According to HSE06, monoclinic ordered AlSb0.25As0.75 [#4] (remark: doubtful: it includes the strain energy of another functional's geometry) has a mixing energy relative to AlAs and AlSb in the Pa-3 structure of 20.86 meV/atom.